[hybrid DFT (HSE06)] MgBeMn2Te4 (space group #8): magnetic moment per atom = 0.00 μ_B/atom
[DFT (r2SCAN)] GdSnO (space group #129): magnetic moment per atom = 2.33 μ_B/atom
[hybrid DFT (HSE06)] MnNbO3 (space group #167), in the ferromagnetic phase: magnetic moment per atom = 0.80 μ_B/atom
[EV93] TiNbO4 (space group I-4m2): magnetic moment per atom = 0.13 μ_B/atom